First-principles data

[r²SCAN] Rb2AuLiSe2 [C2/m]: me* = 0.42 m₀
[LDA] CdZn3W4O16 [P2]: me* = 1.41 m₀
[rev-vdW-DF2] Sn3Ge3Se2Te4 [Cm] (remark: doubtful: the gap is so narrow that the bands may be inverted): me* = 0.22 m₀
[r2SCAN+D4] Be2CuGaS4 [I-42m]: me* = 0.51 m₀
[MS-PBEl] PtPN [P2_13]: me* = 0.47 m₀
[PBEsol+D3(BJ)] Zn4SSe2Te [R3m]: me* = 0.11 m₀
[r2SCAN+D3(BJ)-ATM] ScAlWO6 [P-31c]: me* = 2.36 m₀
[r2SCAN+D3(BJ)] HfSn3S3Se5 [P3m1]: me* = 0.47 m₀
[PBEsol] CsLiHgS2 [I-4m2]: me* = 0.21 m₀
[HSE03] InAl2P2As [I-4m2] (remark: doubtful): me* = 0.33 m₀
[r²SCAN] AgScSnS4 [Imma]: me* = 0.20 m₀
[r²SCAN] Pb4Zn2SeTe5 [P3m1] (remark: doubtful: this method may have relaxed the cell to another structure than the given one): me* = 0.22 m₀
[PBEsol] Rb2CdF4 [I4/mmm]: me* = 0.51 m₀
[vdW-DF3-opt2] CsRbMgSe2 [I-4m2]: me* = 0.23 m₀
[PBEsol] Ba2Ga2O5 [C2/m]: me* = 0.34 m₀
[HISS] Pb3SrO4 [Cmmm] (remark: doubtful): me* = 0.17 m₀